According to transition-state theory on r2SCAN+rVV10, tetrakis(ethylmethylamido)hafnium adsorbed on (2×1)-reconstructed Si₀.₅Ge₀.₅(100) with each dimer atom capped by one H (supercell area of 1.22 nm²) (remark: not checked against measurements; crowded by its periodic images; one random arrangement of the alloy) has an Arrhenius activation energy of molecular desorption at 250 °C of 0.75 eV, a log10(A_des / s⁻¹) for molecular desorption at 250 °C of 19.4, a log10 of the molecular desorption rate constant in s⁻¹ at 150 °C of 10.5 and a log10 of the molecular desorption rate constant in s⁻¹ at 250 °C of 12.2.
At the transition-state theory on r2SCAN+rVV10 level, ZrCl4 adsorbed on a full inhibitor layer of aniline (bound by aniline + OH* → C6H6N* + H2O; 4.2 per nm²) on a-HfO₂ (6.7 OH/nm²) (supercell area of 1.19 nm²) (remark: not checked against measurements; one patch of a glass that a learned potential made; with estimated vibrations) shows an Arrhenius activation energy of molecular desorption at 250 °C of 0.67 eV, a log10(A_des / s⁻¹) for molecular desorption at 250 °C of 18.9, a log10 of the molecular desorption rate constant in s⁻¹ at 150 °C of 10.9 and a log10 of the molecular desorption rate constant in s⁻¹ at 250 °C of 12.4.
According to transition-state theory on optB88-vdW//r2SCAN+rVV10, tricarbonyl(2,3-dimethylbutadiene)ruthenium adsorbed on OH-terminated hexagonal La₂O₃(0001) at a coverage of 10.0 OH nm⁻² (supercell area of 1.20 nm²) (remark: not checked against measurements; the slab has a lower form; the surface has many forms, and lower ones may exist) has an Arrhenius activation energy of molecular desorption at 250 °C of 0.79 eV, a log10 of the molecular desorption rate constant in s⁻¹ at 150 °C of 8.5, a log10 of the molecular desorption rate constant in s⁻¹ at 250 °C of 10.3, a log10 of the molecular desorption rate constant in s⁻¹ at 350 °C of 11.5 and a log10 of the molecular desorption rate constant in s⁻¹ at 450 °C of 12.4.
According to transition-state theory on r2SCAN+rVV10, (benzene)(1,3-cyclohexadiene)ruthenium adsorbed on bare cubic-phase TaN(100) with a distortion (supercell area of 1.54 nm²) (remark: not checked against measurements; a structure isn't fully relaxed; crowded by its periodic images; the adsorbed molecule has a nearly broken bond; the ideal slab's distortion is peculiar to this cell) has an Arrhenius activation energy of molecular desorption at 250 °C of 3.45 eV, a log10(A_des / s⁻¹) for molecular desorption at 250 °C of 20.1, a log10 of the molecular desorption rate constant in s⁻¹ at 150 °C of -21.0, a log10 of the molecular desorption rate constant in s⁻¹ at 250 °C of -13.1, a log10 of the molecular desorption rate constant in s⁻¹ at 350 °C of -7.8 and a log10 of the molecular desorption rate constant in s⁻¹ at 450 °C of -4.0.
According to transition-state theory on r2SCAN+rVV10, HCl adsorbed on a full inhibitor layer of acetic acid (bound by AcOH + OH* → C2H3O2* + H2O; 0.7 per nm²) on methylated amorphous SiO2 (a model of SiOCH), with 2.8 Si-CH3 and 1.4 OH per nm² (1.45 nm² cell) (remark: this method missed its lab check on layers' densities and losses; one patch of a glass that a learned potential made; the slab may have a lower form) has an Arrhenius activation energy of molecular desorption at 250 °C of 0.30 eV, a log10(A_des / s⁻¹) for molecular desorption at 250 °C of 14.7, a log10 of the molecular desorption rate constant in s⁻¹ at 150 °C of 11.1, a log10 of the molecular desorption rate constant in s⁻¹ at 250 °C of 11.8, a log10 of the molecular desorption rate constant in s⁻¹ at 350 °C of 12.2 and a log10 of the molecular desorption rate constant in s⁻¹ at 450 °C of 12.5.
According to transition-state theory on rev-vdW-DF2//r2SCAN+rVV10, MoCl5 adsorbed on a full inhibitor layer of benzoic acid (bound by PhCOOH → C7H5O2* + ½ H2; 5.6 per nm²) on bare TiN(100) (1.78 nm² cell) (remark: not checked against measurements; each molecule is taken to wait as the bound ion; the adsorbed precursor is ionized, so this holds only at about one per cell; with estimated vibrations) has an Arrhenius activation energy of molecular desorption at 400 °C of 1.50 eV, a log10 of the molecular desorption rate constant in s⁻¹ at 250 °C of 2.3, a log10 of the molecular desorption rate constant in s⁻¹ at 400 °C of 5.6 and a log10 of the molecular desorption rate constant in s⁻¹ at 550 °C of 7.6.
At the transition-state theory on optB88-vdW//r2SCAN+rVV10 level, (1-ethyl-1,4-cyclohexadiene)(ethylbenzene)ruthenium adsorbed on a full inhibitor layer of acetylacetone (enol) (bound by Hacac → C5H7O2* + ½ H2; 2.7 per nm²), less one molecule per cell, on bare Cu(111) (1.48 nm² cell) (remark: not checked against measurements; the inhibitors move aside, over an unknown barrier; with estimated vibrations) shows an Arrhenius activation energy of molecular desorption at 250 °C of 1.26 eV, a log10 of the molecular desorption rate constant in s⁻¹ at 150 °C of 4.0, a log10 of the molecular desorption rate constant in s⁻¹ at 250 °C of 6.9 and a log10 of the molecular desorption rate constant in s⁻¹ at 350 °C of 8.9.
At the transition-state theory on r2SCAN+rVV10 level, bis(cyclopentadienyl)ruthenium adsorbed on amorphous Si₂N₂O slab bearing NH₂ (1.7 nm⁻²), OH (3.4 nm⁻²) and NH (3.4 nm⁻²) (supercell area of 1.18 nm²) (remark: not checked against measurements; one patch of a glass that a learned potential made; the slab has a lower form) shows an Arrhenius activation energy of molecular desorption at 250 °C of 0.69 eV, a log10(A_des / s⁻¹) for molecular desorption at 250 °C of 16.5, a log10 of the molecular desorption rate constant in s⁻¹ at 150 °C of 8.2, a log10 of the molecular desorption rate constant in s⁻¹ at 250 °C of 9.8, a log10 of the molecular desorption rate constant in s⁻¹ at 350 °C of 10.9 and a log10 of the molecular desorption rate constant in s⁻¹ at 450 °C of 11.6.